Computed values

r2SCAN gives Ba2CeTaO6 in C2/m an atomic volume of 16 Å3/atom.

r2SCAN+rVV10 gives Ca1 Cs2 Po4 Sn1 in I-42m, no. 121 a K0 of 16 GPa.